pseudomorphic osmium on copper (110) was studied in RPBE (remark: the same calculation in r2SCAN+rVV10 missed its lab check on wetting; a stack has a lower form in a 2×2 cell), where its ΔE_f (ML 1) per atom vs. unstrained bulk metal, negative for wetting equals 2.07 eV, its layer-resolved formation energy per atom, ML 2, relative to unstrained bulk metal equals -0.43 eV, its Δγ = (E_ML/sub − E_sub − N E_bulk)/A equals 3.48 J/m^2, its monolayer binding energy per adatom, relative to atoms in vacuum, for the first ML (> 0 if bound) equals 5.52 eV and its E_buried − E_overlayer per film atom, for the first monolayer under the top substrate layer equals -0.86 eV.

pseudomorphic Ni on bare TaC(100) was studied in RPBE (remark: the same calculation in r2SCAN+rVV10 missed its lab check on wetting), where its ΔE_f (ML 1) per atom vs. unstrained bulk metal, negative for wetting equals 0.62 eV, its layer-resolved formation energy per atom, ML 2, relative to unstrained bulk metal equals 0.07 eV, its layer-resolved formation energy per atom, ML 3, relative to unstrained bulk metal equals 0.04 eV, its Δγ = (E_ML/sub − E_sub − N E_bulk)/A equals 1.00 J/m^2 and its monolayer binding energy per adatom, relative to atoms in vacuum, for the first ML (> 0 if bound) equals 3.52 eV.

pseudomorphic Ta on Zr(0001) was studied in rev-vdW-DF2 (remark: the same calculation in r2SCAN+rVV10 missed its lab check on wetting; a layer relaxed to another structure in this method), where its ΔE_f (ML 1) per atom vs. unstrained bulk metal, negative for wetting equals 0.96 eV, its layer-resolved formation energy per atom, ML 2, relative to unstrained bulk metal equals 0.13 eV, its layer-resolved formation energy per atom, ML 3, relative to unstrained bulk metal equals 0.31 eV, its Δγ = (E_ML/sub − E_sub − N E_bulk)/A equals 1.74 J/m^2, its monolayer binding energy per adatom, relative to atoms in vacuum, for the first ML (> 0 if bound) equals 7.29 eV and its E_buried − E_overlayer per film atom, for the first monolayer under the top substrate layer equals -0.51 eV.

Within rev-vdW-DF2, pseudomorphic aluminum on iridium (111) (remark: the same calculation in r2SCAN+rVV10 missed its lab check on wetting) is found to have a ΔE_f (ML 1) per atom vs. unstrained bulk metal, negative for wetting of -1.00 eV, a layer-resolved formation energy per atom, ML 2, relative to unstrained bulk metal of -0.21 eV, a layer-resolved formation energy per atom, ML 3, relative to unstrained bulk metal of 0.11 eV, a Δγ = (E_ML/sub − E_sub − N E_bulk)/A of -2.47 J/m^2, a monolayer binding energy per adatom, relative to atoms in vacuum, for the first ML (> 0 if bound) of 4.34 eV and an E_buried − E_overlayer per film atom, for the first monolayer under the top substrate layer of -0.66 eV.

Within GGA-PBEsol, a pseudomorphic Ir overlayer on TiN(111) with a complete O layer occupying the next N lattice sites (remark: the same calculation in r2SCAN+rVV10 missed its lab check on wetting; an idealized termination) is found to have a ΔE_f (ML 1) per atom vs. unstrained bulk metal, negative for wetting of 3.00 eV, a layer-resolved formation energy per atom, ML 2, relative to unstrained bulk metal of 0.04 eV, a layer-resolved formation energy per atom, ML 3, relative to unstrained bulk metal of 0.35 eV, a Δγ = (E_ML/sub − E_sub − N E_bulk)/A of 6.21 J/m^2 and a monolayer binding energy per adatom, relative to atoms in vacuum, for the first ML (> 0 if bound) of 5.38 eV.

Within RPBE, pseudomorphic zinc on silver (100) (remark: the same calculation in r2SCAN+rVV10 missed its lab check on wetting) is found to have a ΔE_f (ML 1) per atom vs. unstrained bulk metal, negative for wetting of 0.05 eV, a layer-resolved formation energy per atom, ML 2, relative to unstrained bulk metal of -0.02 eV, a layer-resolved formation energy per atom, ML 3, relative to unstrained bulk metal of 0.03 eV, a Δγ = (E_ML/sub − E_sub − N E_bulk)/A of 0.10 J/m^2, a monolayer binding energy per adatom, relative to atoms in vacuum, for the first ML (> 0 if bound) of 0.69 eV and an E_buried − E_overlayer per film atom, for the first monolayer under the top substrate layer of -0.18 eV.

Within rev-vdW-DF2, pseudomorphic osmium on aluminum (110) (remark: the same calculation in r2SCAN+rVV10 missed its lab check on wetting; the first layer mixes with or tears the substrate; includes a change of the substrate itself) is found to have a ΔE_f (ML 1) per atom vs. unstrained bulk metal, negative for wetting of -0.14 eV, a Δγ = (E_ML/sub − E_sub − N E_bulk)/A of -0.19 J/m^2 and a monolayer binding energy per adatom, relative to atoms in vacuum, for the first ML (> 0 if bound) of 8.85 eV.

Within r²SCAN+rVV10, pseudomorphic cobalt on rhodium (111) (remark: this method missed its lab check on wetting; the slab's magnetism may be an artefact; the reference is hcp Co, though this method puts fcc lower) is found to have a ΔE_f (ML 1) per atom vs. unstrained bulk metal, negative for wetting of 0.12 eV, a layer-resolved formation energy per atom, ML 2, relative to unstrained bulk metal of 0.02 eV, a layer-resolved formation energy per atom, ML 3, relative to unstrained bulk metal of 0.17 eV and a Δγ = (E_ML/sub − E_sub − N E_bulk)/A of 0.30 J/m^2.

a rhenium film strained to the in-plane lattice constant of bare ZrN(100) was studied in rev-vdW-DF2 (remark: the same calculation in r2SCAN+rVV10 missed its lab check on wetting), where its ΔE_f (ML 1) per atom vs. unstrained bulk metal, negative for wetting equals 2.67 eV, its layer-resolved formation energy per atom, ML 2, relative to unstrained bulk metal equals -0.99 eV, its layer-resolved formation energy per atom, ML 3, relative to unstrained bulk metal equals 0.56 eV, its Δγ = (E_ML/sub − E_sub − N E_bulk)/A equals 4.08 J/m^2 and its monolayer binding energy per adatom, relative to atoms in vacuum, for the first ML (> 0 if bound) equals 5.41 eV.

Within r²SCAN+rVV10, pseudomorphic silver on tantalum (110) (remark: this method missed its lab check on wetting) is found to have a ΔE_f (ML 1) per atom vs. unstrained bulk metal, negative for wetting of -0.39 eV, a layer-resolved formation energy per atom, ML 2, relative to unstrained bulk metal of -0.12 eV, a layer-resolved formation energy per atom, ML 3, relative to unstrained bulk metal of 0.07 eV, a Δγ = (E_ML/sub − E_sub − N E_bulk)/A of -0.82 J/m^2, a monolayer binding energy per adatom, relative to atoms in vacuum, for the first ML (> 0 if bound) of 3.56 eV and an E_buried − E_overlayer per film atom, for the first monolayer under the top substrate layer of 1.38 eV.

pseudomorphic Ni on Mo(100) was studied in rev-vdW-DF2 (remark: the same calculation in r2SCAN+rVV10 missed its lab check on wetting), where its ΔE_f (ML 1) per atom vs. unstrained bulk metal, negative for wetting equals -0.44 eV, its layer-resolved formation energy per atom, ML 2, relative to unstrained bulk metal equals -0.08 eV, its layer-resolved formation energy per atom, ML 3, relative to unstrained bulk metal equals 0.39 eV, its Δγ = (E_ML/sub − E_sub − N E_bulk)/A equals -0.71 J/m^2 and its E_buried − E_overlayer per film atom, for the first monolayer under the top substrate layer equals 0.74 eV.

Within RPBE, a pseudomorphic Ru overlayer on clean cubic TaN(100) (remark: the same calculation in r2SCAN+rVV10 missed its lab check on wetting; depends on the slab's thickness, as the crystal is unstable; includes a change of the substrate itself; a soft, vacancy-free slab, unlike the real crystal; the slab's layers can slide, which moves energies by 0.2 eV) is found to have a ΔE_f (ML 1) per atom vs. unstrained bulk metal, negative for wetting of 0.77 eV, a Δγ = (E_ML/sub − E_sub − N E_bulk)/A of 1.28 J/m^2 and a monolayer binding energy per adatom, relative to atoms in vacuum, for the first ML (> 0 if bound) of 5.20 eV.

pseudomorphic niobium on iron (100) was studied in GGA-PBEsol (remark: the same calculation in r2SCAN+rVV10 missed its lab check on wetting), where its ΔE_f (ML 1) per atom vs. unstrained bulk metal, negative for wetting equals -0.19 eV, its layer-resolved formation energy per atom, ML 2, relative to unstrained bulk metal equals 0.15 eV, its layer-resolved formation energy per atom, ML 3, relative to unstrained bulk metal equals 0.19 eV, its Δγ = (E_ML/sub − E_sub − N E_bulk)/A equals -0.39 J/m^2 and its E_buried − E_overlayer per film atom, for the first monolayer under the top substrate layer equals 0.35 eV.

Within r²SCAN+rVV10, pseudomorphic copper on palladium (100) (remark: this method missed its lab check on wetting; the slab's magnetism may be an artefact) is found to have a ΔE_f (ML 1) per atom vs. unstrained bulk metal, negative for wetting of -0.12 eV, a layer-resolved formation energy per atom, ML 2, relative to unstrained bulk metal of 0.00 eV, a layer-resolved formation energy per atom, ML 3, relative to unstrained bulk metal of 0.02 eV, a Δγ = (E_ML/sub − E_sub − N E_bulk)/A of -0.26 J/m^2, a monolayer binding energy per adatom, relative to atoms in vacuum, for the first ML (> 0 if bound) of 4.26 eV and an E_buried − E_overlayer per film atom, for the first monolayer under the top substrate layer of -0.12 eV.

Within GGA-PBEsol, an epitaxial Al film lattice-matched in plane to bare Ta-terminated θ-TaN(0001) (remark: the same calculation in r2SCAN+rVV10 missed its lab check on wetting) is found to have a ΔE_f (ML 1) per atom vs. unstrained bulk metal, negative for wetting of -0.97 eV, a layer-resolved formation energy per atom, ML 2, relative to unstrained bulk metal of -0.13 eV, a layer-resolved formation energy per atom, ML 3, relative to unstrained bulk metal of -0.03 eV, a Δγ = (E_ML/sub − E_sub − N E_bulk)/A of -2.09 J/m^2 and a monolayer binding energy per adatom, relative to atoms in vacuum, for the first ML (> 0 if bound) of 4.78 eV.

a magnesium film strained to the in-plane lattice constant of bare TaC(100) was studied in r²SCAN+rVV10 (remark: this method missed its lab check on wetting), where its ΔE_f (ML 1) per atom vs. unstrained bulk metal, negative for wetting equals -0.28 eV, its layer-resolved formation energy per atom, ML 2, relative to unstrained bulk metal equals -0.03 eV, its layer-resolved formation energy per atom, ML 3, relative to unstrained bulk metal equals 0.04 eV, its Δγ = (E_ML/sub − E_sub − N E_bulk)/A equals -0.45 J/m^2 and its monolayer binding energy per adatom, relative to atoms in vacuum, for the first ML (> 0 if bound) equals 2.09 eV.

pseudomorphic molybdenum on aluminum (100) was studied in r²SCAN+rVV10 (remark: this method missed its lab check on wetting), where its ΔE_f (ML 1) per atom vs. unstrained bulk metal, negative for wetting equals 1.12 eV, its layer-resolved formation energy per atom, ML 2, relative to unstrained bulk metal equals 0.49 eV, its layer-resolved formation energy per atom, ML 3, relative to unstrained bulk metal equals 0.46 eV, its Δγ = (E_ML/sub − E_sub − N E_bulk)/A equals 2.26 J/m^2, its monolayer binding energy per adatom, relative to atoms in vacuum, for the first ML (> 0 if bound) equals 4.87 eV and its E_buried − E_overlayer per film atom, for the first monolayer under the top substrate layer equals -0.99 eV.

pseudomorphic zinc on vanadium (110) was studied in rev-vdW-DF2 (remark: the same calculation in r2SCAN+rVV10 missed its lab check on wetting), where its ΔE_f (ML 1) per atom vs. unstrained bulk metal, negative for wetting equals -0.61 eV, its layer-resolved formation energy per atom, ML 2, relative to unstrained bulk metal equals -0.10 eV, its layer-resolved formation energy per atom, ML 3, relative to unstrained bulk metal equals 0.01 eV, its Δγ = (E_ML/sub − E_sub − N E_bulk)/A equals -1.57 J/m^2 and its monolayer binding energy per adatom, relative to atoms in vacuum, for the first ML (> 0 if bound) equals 1.72 eV.

pseudomorphic hafnium on tungsten (100) was studied in r²SCAN+rVV10 (remark: this method missed its lab check on wetting; the slab's magnetism may be an artefact), where its ΔE_f (ML 1) per atom vs. unstrained bulk metal, negative for wetting equals -1.69 eV, its layer-resolved formation energy per atom, ML 2, relative to unstrained bulk metal equals 0.16 eV, its layer-resolved formation energy per atom, ML 3, relative to unstrained bulk metal equals 0.11 eV, its Δγ = (E_ML/sub − E_sub − N E_bulk)/A equals -2.72 J/m^2, its monolayer binding energy per adatom, relative to atoms in vacuum, for the first ML (> 0 if bound) equals 8.38 eV and its E_buried − E_overlayer per film atom, for the first monolayer under the top substrate layer equals 2.02 eV.

pseudomorphic Os on Hf(0001) was studied in r²SCAN+rVV10 (remark: this method missed its lab check on wetting; the slab's magnetism may be an artefact), where its ΔE_f (ML 1) per atom vs. unstrained bulk metal, negative for wetting equals 0.69 eV, its layer-resolved formation energy per atom, ML 2, relative to unstrained bulk metal equals 2.01 eV, its layer-resolved formation energy per atom, ML 3, relative to unstrained bulk metal equals 1.07 eV, its Δγ = (E_ML/sub − E_sub − N E_bulk)/A equals 1.26 J/m^2, its monolayer binding energy per adatom, relative to atoms in vacuum, for the first ML (> 0 if bound) equals 7.87 eV and its E_buried − E_overlayer per film atom, for the first monolayer under the top substrate layer equals -0.68 eV.

Within r²SCAN+rVV10, pseudomorphic tantalum on hafnium (0001) (remark: this method missed its lab check on wetting; the slab's magnetism may be an artefact) is found to have a ΔE_f (ML 1) per atom vs. unstrained bulk metal, negative for wetting of 0.89 eV, a layer-resolved formation energy per atom, ML 2, relative to unstrained bulk metal of 0.16 eV, a layer-resolved formation energy per atom, ML 3, relative to unstrained bulk metal of 0.29 eV, a Δγ = (E_ML/sub − E_sub − N E_bulk)/A of 1.63 J/m^2, a monolayer binding energy per adatom, relative to atoms in vacuum, for the first ML (> 0 if bound) of 7.41 eV and an E_buried − E_overlayer per film atom, for the first monolayer under the top substrate layer of -0.36 eV.

Within GGA-PBEsol, pseudomorphic nickel on aluminum (111) (remark: the same calculation in r2SCAN+rVV10 missed its lab check on wetting) is found to have a ΔE_f (ML 1) per atom vs. unstrained bulk metal, negative for wetting of 0.17 eV, a layer-resolved formation energy per atom, ML 2, relative to unstrained bulk metal of 0.61 eV, a layer-resolved formation energy per atom, ML 3, relative to unstrained bulk metal of 0.35 eV, a Δγ = (E_ML/sub − E_sub − N E_bulk)/A of 0.39 J/m^2, a monolayer binding energy per adatom, relative to atoms in vacuum, for the first ML (> 0 if bound) of 5.29 eV and an E_buried − E_overlayer per film atom, for the first monolayer under the top substrate layer of -0.90 eV.

Within RPBE, an epitaxial Co film lattice-matched in plane to bare Ta-terminated θ-TaN(0001) (remark: the same calculation in r2SCAN+rVV10 missed its lab check on wetting) is found to have a ΔE_f (ML 1) per atom vs. unstrained bulk metal, negative for wetting of -0.15 eV, a layer-resolved formation energy per atom, ML 2, relative to unstrained bulk metal of 0.41 eV, a layer-resolved formation energy per atom, ML 3, relative to unstrained bulk metal of 0.37 eV, a Δγ = (E_ML/sub − E_sub − N E_bulk)/A of -0.31 J/m^2 and a monolayer binding energy per adatom, relative to atoms in vacuum, for the first ML (> 0 if bound) of 4.50 eV.

Within rev-vdW-DF2, pseudomorphic rhodium on tantalum (100) (remark: the same calculation in r2SCAN+rVV10 missed its lab check on wetting) is found to have a ΔE_f (ML 1) per atom vs. unstrained bulk metal, negative for wetting of -1.46 eV, a layer-resolved formation energy per atom, ML 2, relative to unstrained bulk metal of 0.65 eV, a layer-resolved formation energy per atom, ML 3, relative to unstrained bulk metal of 0.18 eV, a Δγ = (E_ML/sub − E_sub − N E_bulk)/A of -2.14 J/m^2, a monolayer binding energy per adatom, relative to atoms in vacuum, for the first ML (> 0 if bound) of 7.57 eV and an E_buried − E_overlayer per film atom, for the first monolayer under the top substrate layer of 1.00 eV.

pseudomorphic vanadium on platinum (111) was studied in r²SCAN+rVV10 (remark: this method missed its lab check on wetting; the slab's magnetism may be an artefact), where its ΔE_f (ML 1) per atom vs. unstrained bulk metal, negative for wetting equals -0.09 eV, its layer-resolved formation energy per atom, ML 2, relative to unstrained bulk metal equals -0.25 eV, its layer-resolved formation energy per atom, ML 3, relative to unstrained bulk metal equals 0.09 eV, its Δγ = (E_ML/sub − E_sub − N E_bulk)/A equals -0.21 J/m^2, its monolayer binding energy per adatom, relative to atoms in vacuum, for the first ML (> 0 if bound) equals 5.00 eV and its E_buried − E_overlayer per film atom, for the first monolayer under the top substrate layer equals -1.46 eV.

pseudomorphic copper on silver (110) was studied in rev-vdW-DF2 (remark: the same calculation in r2SCAN+rVV10 missed its lab check on wetting), where its ΔE_f (ML 1) per atom vs. unstrained bulk metal, negative for wetting equals 0.43 eV, its Δγ = (E_ML/sub − E_sub − N E_bulk)/A equals 0.58 J/m^2, its monolayer binding energy per adatom, relative to atoms in vacuum, for the first ML (> 0 if bound) equals 3.16 eV and its E_buried − E_overlayer per film atom, for the first monolayer under the top substrate layer equals -0.02 eV.

Within GGA-PBEsol, pseudomorphic iron on tungsten (110) (remark: the same calculation in r2SCAN+rVV10 missed its lab check on wetting) is found to have a ΔE_f (ML 1) per atom vs. unstrained bulk metal, negative for wetting of -0.07 eV, a layer-resolved formation energy per atom, ML 2, relative to unstrained bulk metal of 0.12 eV, a layer-resolved formation energy per atom, ML 3, relative to unstrained bulk metal of 0.31 eV, a Δγ = (E_ML/sub − E_sub − N E_bulk)/A of -0.16 J/m^2, a monolayer binding energy per adatom, relative to atoms in vacuum, for the first ML (> 0 if bound) of 5.73 eV and an E_buried − E_overlayer per film atom, for the first monolayer under the top substrate layer of 0.52 eV.

Within r²SCAN+rVV10, pseudomorphic rhodium on vanadium (100) (remark: this method missed its lab check on wetting; the slab's magnetism may be an artefact) is found to have a ΔE_f (ML 1) per atom vs. unstrained bulk metal, negative for wetting of -1.24 eV, a layer-resolved formation energy per atom, ML 2, relative to unstrained bulk metal of 0.82 eV, a layer-resolved formation energy per atom, ML 3, relative to unstrained bulk metal of 0.04 eV, a Δγ = (E_ML/sub − E_sub − N E_bulk)/A of -2.24 J/m^2, a monolayer binding energy per adatom, relative to atoms in vacuum, for the first ML (> 0 if bound) of 7.03 eV and an E_buried − E_overlayer per film atom, for the first monolayer under the top substrate layer of 0.23 eV.

pseudomorphic iridium on tungsten (110) was studied in r²SCAN+rVV10 (remark: this method missed its lab check on wetting), where its ΔE_f (ML 1) per atom vs. unstrained bulk metal, negative for wetting equals -0.58 eV, its layer-resolved formation energy per atom, ML 2, relative to unstrained bulk metal equals 0.60 eV, its layer-resolved formation energy per atom, ML 3, relative to unstrained bulk metal equals 0.29 eV, its Δγ = (E_ML/sub − E_sub − N E_bulk)/A equals -1.33 J/m^2, its monolayer binding energy per adatom, relative to atoms in vacuum, for the first ML (> 0 if bound) equals 8.16 eV and its E_buried − E_overlayer per film atom, for the first monolayer under the top substrate layer equals 0.71 eV.

a vanadium film strained to the in-plane lattice constant of fcc Co(100) was studied in RPBE (remark: the same calculation in r2SCAN+rVV10 missed its lab check on wetting), where its ΔE_f (ML 1) per atom vs. unstrained bulk metal, negative for wetting equals 0.20 eV, its layer-resolved formation energy per atom, ML 2, relative to unstrained bulk metal equals -0.15 eV, its layer-resolved formation energy per atom, ML 3, relative to unstrained bulk metal equals 0.13 eV, its Δγ = (E_ML/sub − E_sub − N E_bulk)/A equals 0.52 J/m^2, its monolayer binding energy per adatom, relative to atoms in vacuum, for the first ML (> 0 if bound) equals 4.63 eV and its E_buried − E_overlayer per film atom, for the first monolayer under the top substrate layer equals -0.29 eV.

pseudomorphic iron on cobalt (0001) was studied in rev-vdW-DF2 (remark: the same calculation in r2SCAN+rVV10 missed its lab check on wetting; a layer relaxed to another structure in this method), where its ΔE_f (ML 1) per atom vs. unstrained bulk metal, negative for wetting equals 0.20 eV, its layer-resolved formation energy per atom, ML 2, relative to unstrained bulk metal equals 0.12 eV, its Δγ = (E_ML/sub − E_sub − N E_bulk)/A equals 0.59 J/m^2, its monolayer binding energy per adatom, relative to atoms in vacuum, for the first ML (> 0 if bound) equals 4.84 eV and its E_buried − E_overlayer per film atom, for the first monolayer under the top substrate layer equals -0.04 eV.

Within rev-vdW-DF2, pseudomorphic Mo on Ta(100) (remark: the same calculation in r2SCAN+rVV10 missed its lab check on wetting) is found to have a ΔE_f (ML 1) per atom vs. unstrained bulk metal, negative for wetting of 0.20 eV, a layer-resolved formation energy per atom, ML 2, relative to unstrained bulk metal of 0.08 eV, a layer-resolved formation energy per atom, ML 3, relative to unstrained bulk metal of 0.19 eV, a Δγ = (E_ML/sub − E_sub − N E_bulk)/A of 0.29 J/m^2, a monolayer binding energy per adatom, relative to atoms in vacuum, for the first ML (> 0 if bound) of 6.56 eV and an E_buried − E_overlayer per film atom, for the first monolayer under the top substrate layer of -0.47 eV.